DFT results

The (001) surface of K2NaSrCaY3Mn4O16 [P-1] was studied in r2SCAN meta-GGA, where its E_vac − E_VBM equals 3.53 eV.